Computed values

Compound & Symmetry & System & Theory & Remark & Result \\
\hline
MoOBr2I2 & C2/m & - & rVV10 & - & density of states N(E) averaged over approximately E_F ± 0.2 eV 0.346 states/eV per atom; Hill-averaged shear modulus G_H 16.14 GPa; VRH Young's modulus 41.42 GPa; Poisson's ratio (Voigt–Reuss–Hill average) 0.283 \\
PdCu2 & C2/m & external pressure of 4 GPa & DFT (PBEsol) & - & density of states N(E) averaged over approximately E_F ± 0.2 eV 0.349 states/eV per atom \\
B20 NiSi & P213 & - & HSEsol & doubtful: the average over energy may be far from the value at the Fermi level itself, and can even change the other way & density of states N(E) averaged over approximately E_F ± 0.2 eV 0.242 states/eV per atom \\
AgCu & I41/amd & - & BLYP & - & density of states N(E) averaged over approximately E_F ± 0.2 eV 0.286 states/eV per atom; mean Fermi velocity ⟨v_F⟩ 12.39 10⁵ m/s \\
Ca3Mg3In2 & P-62m & - & PBEsol+D3 & doubtful & density of states N(E) averaged over approximately E_F ± 0.2 eV 0.559 states/eV per atom \\
Nb2VMo & Fm-3m & - & DFT (r2SCAN) & - & density of states N(E) averaged over approximately E_F ± 0.2 eV 1.250 states/eV per atom; mean Fermi velocity ⟨v_F⟩ 4.962 10⁵ m/s; polarization-averaged intraband plasma energy 7.989 eV; direction-averaged ρλ 4.711 10⁻¹⁶ Ω m² \\
Ta3Pd & Cmmm & - & HSEsol & - & density of states N(E) averaged over approximately E_F ± 0.2 eV 0.775 states/eV per atom; mean Fermi velocity ⟨v_F⟩ 4.434 10⁵ m/s; Hill-averaged shear modulus G_H 55.34 GPa; VRH Young's modulus 153.2 GPa; Poisson's ratio (Voigt–Reuss–Hill average) 0.384; longitudinal sound speed in the polycrystalline material 4.273 km/s \\
osmium disilicide & P4/mmm & - & MS2 & - & density of states N(E) averaged over approximately E_F ± 0.2 eV 0.210 states/eV per atom \\
TiNb2Mn3 & P4/mmm & +1% uniaxial deformation along [100] & DFT (PBEsol) & - & density of states N(E) averaged over approximately E_F ± 0.2 eV 0.721 states/eV per atom; spin polarization ratio near the Fermi energy -12.12 %; maximum spin magnetic moment on a single atom 0.156 μB; E_strain 1.468 meV per atom; uniaxial tensile stress (negative in compression) 3.483 GPa \\
PtLi2Cu4 & I4/mmm & constrained to the PtAu2Cu4 lattice & DFT (r2SCAN) & - & density of states N(E) averaged over approximately E_F ± 0.2 eV 0.307 states/eV per atom \\
Mg2La2Pd & I4/mmm & - & HSEsol & doubtful & density of states N(E) averaged over approximately E_F ± 0.2 eV 0.676 states/eV per atom \\
HfSn2 & Cmcm & ε_biax = -2.25% in the (001) plane & AM05 & - & density of states N(E) averaged over approximately E_F ± 0.2 eV 0.375 states/eV per atom; E_strain 9.844 meV per atom; average in-plane stress (σ_xx + σ_yy)/2 (tensile > 0) -3.240 GPa \\
VZn3 & Fm-3m & - & DFT (r2SCAN) & - & density of states N(E) averaged over approximately E_F ± 0.2 eV 0.401 states/eV per atom; mean Fermi velocity ⟨v_F⟩ 4.641 10⁵ m/s; spin polarization ratio near the Fermi energy 47.18 % \\
HfCoNiSi3 & R3m & ε_biax = -1% in the (0001) plane & DFT (r2SCAN) & - & density of states N(E) averaged over approximately E_F ± 0.2 eV 0.306 states/eV per atom; E_strain 2.578 meV per atom; average in-plane stress (σ_xx + σ_yy)/2 (tensile > 0) -2.852 GPa \\
BaPtZn & P63/mmc & +2% [11-20] uniaxial strain, lateral dimensions fixed & OFR2 & - & density of states N(E) averaged over approximately E_F ± 0.2 eV 0.424 states/eV per atom \\
SnGe & P63mc & +1% [0001] uniaxial strain, lateral dimensions fixed & PBEsol+SOC & - & density of states N(E) averaged over approximately E_F ± 0.2 eV 0.050 states/eV per atom \\